Within DFT (r2SCAN), tetragonal Pt2IrNi2 in I4mm, no. 107 is found to have a D_calc of 17.43 g/cm3, an energy above the convex hull of competing phases of 61 meV per atom, a cohesive energy of 5.60 eV/atom and a density of states at the Fermi energy of 0.92 per eV per atom.
Within DFT (r2SCAN), tetragonal BiGaOs2Hf3 in I4/mmm, no. 139 is found to have a D_calc of 14.32 g/cm3, a cohesive energy of 6.31 eV/atom and a density of states at the Fermi energy of 0.288 per eV per atom.